According to HSE06//r²SCAN+rVV10, the reaction Cl(surface) + 1/2 F2(g) → F(surface) + 1/2 Cl2(g) on Cl-capped Ge(100)-(2×1) dimer surface, one Cl per dimer atom, after F substitution of 1.6 Cl per square nanometre (periodic surface cell, 1.28 nm² in area) (remark: r2SCAN+rVV10 missed its lab check on metals) has a mean differential reaction energy over the range from zero to this coverage of -1.60 eV.
According to rev-vdW-DF2//r²SCAN+rVV10, the reaction F(g) → F(surface) on F/Rh(100) with 10.5 F atoms nm⁻² adsorbed on the originally clean surface (periodic surface cell, 1.15 nm² in area) (remark: r2SCAN+rVV10 missed its lab check) has a mean differential reaction energy over the range from zero to this coverage of -3.82 eV.
At the rev-vdW-DF2//r²SCAN+rVV10 level, the reaction Br(g) → Br(surface) on 4H-SiC(11-20), clean before adsorbing 1.9 Br nm⁻² (periodic surface cell, 1.07 nm² in area) (remark: r2SCAN+rVV10 missed its lab check on metals) shows a mean differential reaction energy over the range from zero to this coverage of -3.07 eV.